PBEsol run on Cu₃S₂Se [R3m, No. 160] finished: formation energy = -0.2 eV/atom
SevenNet-0 (machine-learned potential) run on SrPbNb2O8 [C2/m] finished: formation energy = -2.2 eV/atom
AM05 run on KNa₂Au₃P₂ [R3̄m, No. 166] (remark: doubtful: it includes the strain energy of another functional's geometry) finished: formation energy = -0.4 eV/atom
PBEsol run on In₂Ga₂P₃Bi [Cmm2, No. 35] finished: formation energy = -0.1 eV/atom
optB88-vdW run on Ti₅Ta [P1̄, No. 2] (remark: doubtful: it includes the strain energy of another functional's geometry) finished: formation energy = 0.1 eV/atom
PBEsol run on Lu₂Sc₃AgSe₈ [R3m, No. 160] finished: formation energy = -1.5 eV/atom
PBEsol+D3(BJ) run on RbClF [I4/mmm, No. 139] finished: formation energy = -2.2 eV/atom
HSE06 run on Ta₃Nb₂Rh [P4/mmm, No. 123] finished: formation energy = -0.2 eV/atom